laitakarite (Bi4Se3) in R-3m, No. 166, uniaxial [0001] strain of +1.2% by GFN1-xTB (tight binding) → E(ε) − E(0) 0.445 meV/atom, uniaxial tensile stress (negative in compression) 0.426 GPa
Sr2MgH6 in P-3m1, -1% uniaxial strain along [11-20] by mBEEF → E(ε) − E(0) 0.407 meV/atom, uniaxial tensile stress (negative in compression) -0.851 GPa
Y2C3N6 in C2/m, +1.2% biaxial strain in the (001) plane by PET-OMat-S (machine-learned potential) → E(ε) − E(0) 1.778 meV/atom, average in-plane stress (σxx + σyy)/2 (tensile > 0) 1.735 GPa
Sr2GaP2O8F2 in P2_1/c, No. 14, +1.5% (001) biaxial strain, out-of-plane dimension fixed by GGA-PBEsol → E(ε) − E(0) 3.285 meV/atom, average in-plane stress (σxx + σyy)/2 (tensile > 0) 2.654 GPa
Hg2MgSTe2 in I-4m2, No. 119, biaxially strained by -1% in the (110) plane by GGA-PBEsol → E(ε) − E(0) 0.744 meV/atom, average in-plane stress (σxx + σyy)/2 (tensile > 0) -0.380 GPa
manganese ditelluride in Cmce, No. 64, biaxially strained by +0.8% in the (001) plane by rev-vdW-DF2 → E(ε) − E(0) 0.423 meV/atom, average in-plane stress (σxx + σyy)/2 (tensile > 0) 0.346 GPa
NaFe2Sb2 in I4/mmm, No. 139, uniaxial [100] strain of +0.8% by PET-OMat-S (machine-learned potential) → E(ε) − E(0) -0.042 meV/atom, uniaxial tensile stress (negative in compression) -0.032 GPa
Cs2CuBrCl6 in I4/mmm, No. 139, +1.5% [001]/[100] shear strain by r²SCAN → E(ε) − E(0) 0.085 meV/atom, shear stress component 0.068 GPa
ramsdellite titanium dioxide in Pnma, No. 62, biaxially strained by +2% in the (100) plane by GFN1-xTB (tight binding) → E(ε) − E(0) 5.430 meV/atom, average in-plane stress (σxx + σyy)/2 (tensile > 0) 4.279 GPa
titanium orthosilicate in Pmmm, No. 47, biaxially strained by -2% in the (001) plane by GGA-PBEsol → E(ε) − E(0) 17.21 meV/atom, average in-plane stress (σxx + σyy)/2 (tensile > 0) -15.16 GPa
zinc-blende GaN in F-43m, +1.6% uniaxial strain along [110] by Stillinger-Weber (force field) → E(ε) − E(0) 2.552 meV/atom, uniaxial tensile stress (negative in compression) 4.462 GPa
orthorhombic-I HfO2 in Pbca, -1% uniaxial strain along [100] by GGA-PBEsol → E(ε) − E(0) 1.222 meV/atom, uniaxial tensile stress (negative in compression) -3.319 GPa
gallium niobate in C2/m, No. 12, uniaxial [100] strain of -0.75% by r²SCAN → E(ε) − E(0) 0.446 meV/atom, uniaxial tensile stress (negative in compression) -1.298 GPa
Pb2CdSnTe4 in Cccm, No. 66, uniaxial [100] strain of -0.8% by PET-OMat-S (machine-learned potential) → E(ε) − E(0) 0.261 meV/atom, uniaxial tensile stress (negative in compression) -0.326 GPa
AuS2Cl in C222_1, No. 20, uniaxial [100] strain of -1% by PET-OMAD-S+D3(BJ) (machine-learned potential) → E(ε) − E(0) 0.789 meV/atom, uniaxial tensile stress (negative in compression) -1.128 GPa
UBi2O6 in P-3m1, +1.5% biaxial strain in the (0001) plane, other dimensions held by PET-MAD-S 1.6+D3(BJ) (machine-learned potential) → E(ε) − E(0) 6.591 meV/atom, average in-plane stress (σxx + σyy)/2 (tensile > 0) 4.946 GPa
Au3Cu2 in P-3m1, +1.2% uniaxial strain along [11-20] by BEEF-vdW (remark: doubtful) → E(ε) − E(0) -0.034 meV/atom
Ga4AlSb5 in Cm, +1.6% biaxial strain in the (11-20) plane, other dimensions held by r²SCAN → E(ε) − E(0) 5.695 meV/atom, average in-plane stress (σxx + σyy)/2 (tensile > 0) 1.980 GPa
Ba3SrNb2O9 in P-3m1, No. 164, uniaxial [11-20] strain of +2.4%, laterally clamped by r²SCAN → E(ε) − E(0) 4.884 meV/atom, uniaxial tensile stress (negative in compression) 4.483 GPa
FeCoPtNi in Pmmm, No. 47, biaxially strained by +0.5% in the (001) plane by PET-OMat-S (machine-learned potential) → E(ε) − E(0) 0.527 meV/atom, average in-plane stress (σxx + σyy)/2 (tensile > 0) 1.344 GPa
Mg3P2O8 in Cmce, No. 64, biaxially strained by -2% in the (001) plane by r²SCAN → E(ε) − E(0) 7.487 meV/atom, average in-plane stress (σxx + σyy)/2 (tensile > 0) -5.985 GPa
9R-barium ruthenate, biaxially strained by -1% in the (0001) plane by SevenNet-0 (machine-learned potential) → E(ε) − E(0) 1.565 meV/atom, average in-plane stress (σxx + σyy)/2 (tensile > 0) -1.774 GPa
HfTi4S10 in P-3m1, No. 164, biaxially strained by +3% in the (0001) plane by r2SCAN+D3(BJ) → E(ε) − E(0) 18.18 meV/atom, average in-plane stress (σxx + σyy)/2 (tensile > 0) 4.928 GPa
V2MoO8 in Cmm2, +1% biaxial strain in the (010) plane by PET-OMAD-S (machine-learned potential) → E(ε) − E(0) 1.235 meV/atom, average in-plane stress (σxx + σyy)/2 (tensile > 0) 1.503 GPa